## monoclinic PdGaTeO6 (C2/c, #15)
r2SCAN meta-GGA results
isochoric specific heat capacity (298 K): 0.411 J/g·K

## LaC6N9 (Cmcm)
r2SCAN meta-GGA results
isochoric specific heat capacity (298 K): 0.745 J/g·K

## MgGeP2 (I-42d)
r2SCAN meta-GGA results
isochoric specific heat capacity (298 K): 0.545 J/g·K

## Rb2AgHg2Cl8 (C2/m)
r²SCAN+rVV10 results
isochoric specific heat capacity (298 K): 0.322 J/g·K

## kermesite (antimony oxysulfide)
r²SCAN+rVV10 results
isochoric specific heat capacity (298 K): 0.341 J/g·K

## hexagonal La3FeSiS7 (P6_3, #173)
r2SCAN meta-GGA results
isochoric specific heat capacity (298 K): 0.374 J/g·K

## cubic ZnRh2Se4 (zinc rhodium selenide) (Fd-3m, #227)
r2SCAN meta-GGA results
isochoric specific heat capacity (298 K): 0.278 J/g·K

## monoclinic GdMoN3 (gadolinium molybdenum nitride) (C2/c, #15)
r2SCAN meta-GGA results
isochoric specific heat capacity (298 K): 0.314 J/g·K

## rhombohedral NaInS2 (sodium indium sulfide) (R-3m, #166)
r2SCAN meta-GGA results
isochoric specific heat capacity (298 K): 0.461 J/g·K

## NZP-type BaTi4(PO4)6
r2SCAN meta-GGA results
isochoric specific heat capacity (298 K): 0.628 J/g·K

## triclinic SrZn(OH)4·H2O (P-1, #2)
r2SCAN meta-GGA results
isochoric specific heat capacity (298 K): 0.782 J/g·K

## orthorhombic Rb2PtTe2 (rubidium platinum telluride) (Immm, #71)
r²SCAN+rVV10 results
isochoric specific heat capacity (298 K): 0.197 J/g·K

## tetragonal Ga2SiS (I-42d, #122)
r2SCAN meta-GGA results
isochoric specific heat capacity (298 K): 0.445 J/g·K

## MgCd4S5 (I-4)
r²SCAN+rVV10 results
isochoric specific heat capacity (298 K): 0.360 J/g·K

## rhombohedral Co3Sb4O6F6 (R3, #146)
r²SCAN+U results
isochoric specific heat capacity (298 K): 0.454 J/g·K

## Mg3B7O13F (R3c)
r2SCAN meta-GGA results
isochoric specific heat capacity (298 K): 0.834 J/g·K

## ZrSiO4 (I41/amd)
r2SCAN meta-GGA results
isochoric specific heat capacity (298 K): 0.541 J/g·K

## K2GeF6 (P63mc)
r2SCAN meta-GGA results
isochoric specific heat capacity (298 K): 0.711 J/g·K

## monoclinic Zn2Ni3O8 (zinc nickel oxide) (C2/m, #12)
r²SCAN+U results
isochoric specific heat capacity (298 K): 0.523 J/g·K

## monoclinic CaZnGe2O6 (C2/c, #15)
r2SCAN meta-GGA results
isochoric specific heat capacity (298 K): 0.534 J/g·K

## Ba2Sb2O5 (P21/c)
r2SCAN meta-GGA results
isochoric specific heat capacity (298 K): 0.322 J/g·K

## monoclinic Ag2CdP2S6 (C2/c, #15)
r²SCAN+rVV10 results
isochoric specific heat capacity (298 K): 0.411 J/g·K

## monoclinic Zn2TeO5 (C2/c, #15)
r2SCAN meta-GGA results
isochoric specific heat capacity (298 K): 0.448 J/g·K

## MnSiN2 (Pna21)
r2SCAN meta-GGA results
isochoric specific heat capacity (298 K): 0.577 J/g·K